Simulation summary

## As1 Ca1 Ni2 Si1 [I4mm]
DFT-PBEsol results
formation enthalpy: -0.73 eV atom⁻¹

## Bi1 Cs1 Na2 [R3̄m]
DFT (r2SCAN) results
formation enthalpy: -0.50 eV atom⁻¹

## Nb2 O7 Sn2 [C2/m]
SevenNet-l3i5 (machine-learned potential) results
formation enthalpy: -2.05 eV atom⁻¹

## Ti6HfNb2In3 [Cmmm]
r²SCAN+D3(BJ) results
formation enthalpy: -0.17 eV atom⁻¹

## KLaSn2O6 [Imm2]
hybrid DFT (HSE06) results
formation enthalpy: -2.14 eV atom⁻¹

## LiZn2GaPb [I-4m2]
PET-MAD-S 1.6 (machine-learned potential) results
formation enthalpy: 0.04 eV atom⁻¹

## Ca1 Ge1 Te2 [P4/mmm]
hybrid DFT (HSE06) results
formation enthalpy: -0.88 eV atom⁻¹

## As1 Ga4 P1 Sb2 [I4̄]
hybrid DFT (HSE06) results
formation enthalpy: -0.34 eV atom⁻¹